At the HSE06 level, a B_O center in B-Nb₂O₅ (space group C2/c, monoclinic) (on the 8f site with 2 Nb neighbours at a mean 1.94 Å) (remark: this charge state isn't settled) shows a shortest B–O bond length, q = +5 of 1.37 angstrom, a B displacement from the ideal lattice site, charge state +5 of 1.90 angstrom, a shortest B–O bond length, q = +4 of 1.36 angstrom and a B displacement from the ideal lattice site, charge state +4 of 1.93 angstrom.